Calculated properties

Formula  Space group  System  Functional  Remark  Result
ScHfGe2  Amm2  (100) surface, ending in ScGe over HfGe  r2SCAN meta-GGA  -  workfunction 3.4 eV
GaGeS  R-3m  -  HSE06 hybrid DFT  -  computed monolayer band gap 0.93 eV
ordered Cd0.75Zn0.25O  Pmn2_1  (0 1 0) surface plane, O termination above CdZnO, from the bulk band edges  HSE06 hybrid DFT  -  ionization potential 6.8 eV
Sr3MgGe2  Ibam  (121) surface, ending in Sr over Sr and SrMg, from the bulk band edges  r2SCAN meta-GGA  -  CBM depth below vacuum 1.6 eV
Ca4N2S  Cmcm  (001) surface, ending in CaS over Ca, from the bulk band edges  r2SCAN meta-GGA  -  ionization potential 2.8 eV
Ba0.246Sr0.754O  Fm-3m  random solid solution  r2SCAN meta-GGA  -  alloy mixing energy E_mix 21.1 meV/atom; interaction parameter Ω 0.227 eV per shared site; density ρ 5.29 g/cm^3; (V − V_Vegard)/V_Vegard 0.3 %
LiAsSe2  Cc  vacancy on the As sublattice  r2SCAN with HSE06 band edges  -  (1+/1-) level relative to the valence band maximum 0.59 eV; (1+/1-) level's depth below the conduction band minimum 0.69 eV
YScO2Se  P2_1/m  vacancy on the Sc sublattice  r2SCAN with HSE06 band edges  -  (2-/3-) level relative to the valence band maximum 0.85 eV; (2-/3-) level's depth below the conduction band minimum 2.40 eV
YTiGe  P4/nmm  (1 0 1) surface plane, half a plane of Ge termination above Ti  r2SCAN meta-GGA  -  change in distance of the outermost Ge atoms from the slab midplane on relaxation -0.18 angstrom
MoO3-II  -  substitutional Sb on the Mo site, chemical potentials set by the host's decomposition products  r2SCAN+rVV10 with HSE06 band edges  -  formation energy (EF = Eg/2) 2.38 eV
SrZr6O2F22  P63mc  O vacancy, site 2b at 1/3 2/3 0.35  HSE06 hybrid DFT  further charges may be stable; The perfect crystal gains by a distortion that a defect or a carrier set off in another calculation, so it is probably unstable at 0 K, and these numbers are for the undistorted form  (2+/0) level relative to the valence band maximum 5.83 eV; (2+/0) level's depth below the conduction band minimum 0.95 eV
Ba5Mg2  Ibam  (1 1 0) surface plane, Ba termination above Mg  r2SCAN meta-GGA  -  directionally averaged tensile surface stress 0.2 N/m
zinc-blende InP  F-43m  substitutional Sn on the In site complexed with a vacancy on the In sublattice  HSE06 hybrid DFT  Sn_In–v_In(0) can rearrange into a lower defect; Sn_In–v_In can rearrange into a lower defect; v_In can rearrange into a lower defect  complex binding energy (Sn_In^1+ + V_In^1- → (Sn_In–V_In)^0, positive means attraction) 0.48 eV
Cd8Te7Se  F-43m  Se vacancy, in the growth that favours it most  r2SCAN+rVV10 with HSE06 band edges  further charges may be stable  formation energy in the +2 charge state with the Fermi level at the valence band maximum 0.04 eV; formation energy in the 0 charge state with the Fermi level at the valence band maximum 1.71 eV
Sr2V2O7  C2/m  substitutional Si on the vanadium site  r2SCAN with HSE06 band edges  further charges may be stable  (0/1-) level relative to the valence band maximum 1.74 eV; (0/1-) level's depth below the conduction band minimum 3.15 eV
BaSe2F10  C2/c  -  HSE06 hybrid DFT  -  computed monolayer band gap 6.66 eV
SrAl2O4  P2_1  interstitial O  HSE06 hybrid DFT  -  (1+/0) level relative to the valence band maximum 0.49 eV; (1+/0) level's depth below the conduction band minimum 5.46 eV; (0/1-) level relative to the valence band maximum 2.92 eV; (0/1-) level's depth below the conduction band minimum 3.03 eV; (1-/2-) level relative to the valence band maximum 2.93 eV; (1-/2-) level's depth below the conduction band minimum 3.02 eV
Ba3Ti2O7  Fmm2  substitutional N on the O site, 16e (0.24, 0.09, 0.27)  r2SCAN with HSE06 band edges  -  zero-phonon energy for electron capture at a centre of charge 0 2.13 eV; structural relaxation energy after a defect of charge 0 captures an electron 1.06 eV; average phonon energy for electron capture in charge state 0 58 meV; lower limit on the Huang–Rhys factor for electron capture by a center of charge 0 18.3; configuration-coordinate crossing-point barrier for electron capture by the 0 charge state 0.27 eV; luminescence band maximum for radiative capture of an electron by the defect with charge 0 1.06 eV
CdP4  P21/c  C on P's site, site 4e at 0.4 0.6 0.1  r2SCAN with HSE06 band edges  -  (0/1-) level relative to the valence band maximum 0.10 eV; (0/1-) level's depth below the conduction band minimum 0.93 eV
Er(SeO3)Cl  Pnma  (001) surface, ending in OCl over Se  r2SCAN meta-GGA  -  change in distance of the outermost O atoms from the slab midplane on relaxation -0.58 angstrom; change in distance of the outermost Cl atoms from the slab midplane on relaxation 0.37 angstrom
CdAl4Sb4S  R3m  neutral vacancy on the S sublattice, sulfur chemical potential at its upper limit  r2SCAN+rVV10  -  formation energy of the unrelaxed defect 4.03 eV; net moment change 0.0 μ_B
tetragonal Cu2CdGeSe4  -  substitutional Al on the Ge site  HSE06 hybrid DFT  -  (0/1-) level relative to the valence band maximum 0.05 eV; (0/1-) level's depth below the conduction band minimum 0.80 eV
fcc La  -  (1 1 0) surface plane, La termination above La  r2SCAN meta-GGA  -  surface energy 0.8 J m-2
diamond cubic Si  -  substitutional P complexed with substitutional Sb  HSE06 hybrid DFT  -  total magnetic moment in charge state +2 0 μ_B; total magnetic moment in charge state +1 1 μ_B; total magnetic moment in charge state 0 0 μ_B
BaHfSi3O9  P-6c2  substitutional K on the Ba site  DD-RSH-CAM  further charges may be stable  (0/1-) level relative to the valence band maximum 2.31 eV; (0/1-) level's depth below the conduction band minimum 6.53 eV
Ti2FeNiSb2  R3m  (0001) surface plane, Ti termination above Fe, from the bulk band edges  r2SCAN meta-GGA  -  CBM depth below vacuum 2.5 eV
LaGe5  Immm  (0 1 1) surface plane, Ge termination above Ge and Ge  r2SCAN meta-GGA  -  workfunction 4.5 eV
ordered In0.5Al0.5Sb  P-4m2  H at an interstitial site  HSE06 hybrid DFT  -  (1+/1-) level relative to the valence band maximum 0.58 eV; (1+/1-) level's depth below the conduction band minimum 0.68 eV
V3Sn  Pm-3n  (1 1 1) surface plane, half a plane of Sn termination above 3 V  r2SCAN meta-GGA  -  surface energy 2.2 J m-2
zinc-blende ZnTe  F-43m  interstitial vanadium diffusion, charge state +2, unpaired electrons: 3  r2SCAN meta-GGA  The search reached its limit of time before it had tried every likely hop, so a lower path is likelier than usual  E_mig for 3D diffusion 1.41 eV
Ba2ZrSnO6  Fm-3m  neutral vacancy on the Sn sublattice, tin chemical potential at its upper limit  r2SCAN meta-GGA  -  net moment change 0.0 μ_B
SrTiN2  P4/nmm  substitutional O on the N site, multiplicity 2, Wyckoff letter c, fractional position 0.25, 0.25, 0.68  r2SCAN with HSE06 band edges  further charges may be stable  (1+/0) level relative to the valence band maximum 1.95 eV; (1+/0) level's depth below the conduction band minimum 0.01 eV